Simulation summary

formula & space group & theory & HSE06 main Raman peak position in the region above 50 cm⁻¹ [cm⁻¹] & HSE06 differential Raman cross section per unit volume of the most intense peak above 50 cm⁻¹ [10⁻⁹ per cm and steradian] & sum of HSE06 scattering efficiencies of all Raman peaks above 50 cm⁻¹ excluding longitudinal optical phonons [10⁻⁹ per cm and steradian] & integrated intensity of the strongest Raman mode normalized to the total spectral area, calculated with HSE06 [%] & maximum phonon frequency ω_max at Γ (HSE06, no NAC) [cm⁻¹] \\
\hline
Zn3Se2S & Cc & HSE & 178 & 30.9 & 71.0 & 44 & 303 \\